ZrTa3Al2 (Fmm2), on the lattice of ZrTa3Ga2 by HISS -> mean density of states in a window of roughly ±0.2 eV centred on EF 0.342 states/eV per atom
Ba2LuPO6 (Fm-3m) by r2SCAN -> crystallographic density Dx 7.590 g/cm^3, average nearest-neighbour interatomic distance 2.017 angstrom, unit cell dimension a 7.961 angstrom, mean distance between the phosphorus site and the 6 closest atoms 1.756 angstrom